Simulation summary

Ti₄AlSiN₂ (P6̄m2), neutral N-site vacancy, 32-atom cell, from the pure elements / HSE06 (remark: doubtful: it includes the strain energy of another functional's geometry) / E_form: 4.42 eV
Zr₃Ti₃Ta₂N₂ (Fmmm) / HSE06 / electronic density of states near the Fermi level (within about 0.4 eV): 0.522 states/eV per atom
La₂NiTiO₆(112̄0) (R3̄), 5.6 Å film / PBEsol (remark: not the ground state) / ionisation energy: 4.72 eV
Sr2CoReO6 (P21/c), (010) surface, 11.0 Å film / r²SCAN (remark: not the ground state; doubtful) / max. atomic spin moment m_s: 2.490 μB
1T-HfTe₂ (P3̄m1), W substituting for Hf, 1 in 9 / r2SCAN+rVV10 / cell parameter a: 3.910 Å / lattice parameter c: 6.808 Å / average nearest-neighbor distance at the 6-coordinate dopant site: 2.796 Å / volumetric strain based on volume per atom: -2.557 %
Cu₄Sb₄SeS₃Te₄ (Pm) / MACE-MPA-0+D3(BJ) (machine-learned potential) / bulk modulus K: 42 GPa
Si7C4Ge3 (P1) / PBEsol / electronic density of states near the Fermi level (within about 0.4 eV): 0.150 states/eV per atom
Sn₂Ge₂S₃Se₅ (Pm), atomically thin sheet, 1 layer / r2SCAN+D3(BJ) / cleaving energy: 0.30 J/m2
GaAl₅As₂Sb₄ (P3m1), neutral As-site vacancy (site 2 of 2), 48-atom cell / r²SCAN (remark: doubtful: the moment doesn't fit the electron count, so bands are partly filled on this k-mesh) / net spin magnetisation per cell: 0.778 μB / max. atomic spin moment m_s: 0.088 μB
HfIrCoAl (F4̄3m), neutral Ir-site vacancy, 32-atom cell / PBEsol+DMFT / largest lasting magnetic moment of any d shell in the paramagnetic regime: 0.727 μB / maximum equal-time d-shell moment: 1.523 μB
CsSrCl3 (P4/mbm), (100) surface, 11.6 Å film / r2SCAN+D3(BJ) / electron affinity χ: 1.70 eV
TaNbMo₂(010) (Cmm2), 4.6 Å film / HSE06 (remark: doubtful: it includes the strain energy of another functional's geometry) / specific surface energy: 2.83 J/m2
TaNbCr3Co (P2/m) / r²SCAN (remark: doubtful) / mean atomic volume: 13.5 Å3/atom
TiZr₃Pd₂ (P4mm) / HISS / mean atomic volume: 19.0 Å3/atom
TlAsSe₃ (P2₁), neutral As-site vacancy, 40-atom cell, from the pure elements / HSE06 (remark: doubtful: it includes the strain energy of another functional's geometry) / E_form: 1.34 eV
α-Fe₂O₃ / HSE06 / net spin moment: 2.00 μB per atom; vs expt.: saturation moment per atom 0.002 μB (α (hematite), in a saturating field, along perpendicular to [111], weak ferromagnetic moment of canted antiferromagnet)
hcp Fe (P6₃/mmc), substitutional Co, 1 in 36 / r²SCAN / cell parameter a: 2.521 Å / lattice parameter c: 4.388 Å / volumetric strain based on volume per atom: 22.47 %
B₄P₂AsSb (Cm), Sn substituting for As, 1 in 4 / LDA (remark: doubtful: it includes the strain energy of another functional's geometry) / substitutional energy: 1.72 eV
BaOsF₆ (R3̄m), Ca substituting for Ba, 1 in 4 / r2SCAN+rVV10 / substitutional energy: 1.30 eV
Mg₂Ga₂S₂Se₃ (P3̄m1), atomically thin sheet, 2 layers / HSE06+D3 / theoretical smallest direct gap: 1.736 eV / directionally averaged hole effective mass (harmonic mean): 0.375 m_0
Sc₂Fe₃Cu(101̄0) (P6₃/mmc), 12.5 Å film / r²SCAN / net spin moment: 1.01 μB per atom
WVS2Se2 (P1), Bi substituting for S (site 4 of 4), 1 in 8 / HSE06+D3(BJ) (remark: doubtful: the cells may differ in a second way, such as a distortion that only some of them made, so their differences needn't come from the stated change) / electronic density of states near the Fermi level (within about 0.4 eV): 0.254 states/eV per atom
Ba₂LaTaO₆ (R3̄), K substituting for La, 1 in 4 / r2SCAN+D3(BJ)-ATM / net spin magnetisation per cell: 2 μB / max. atomic spin moment m_s: 0.152 μB
MgZrNi₂ (Amm2) / PBEsol / electronic density of states near the Fermi level (within about 0.2 eV): 0.694 states/eV per atom / Fermi velocity averaged over the Fermi surface: 3.105 10⁵ m/s / G_Hill: 37.70 GPa / E_Hill: 101.5 GPa / Hill-averaged Poisson ratio: 0.346 / longitudinal wave speed c_L in a polycrystal: 5.075 km/s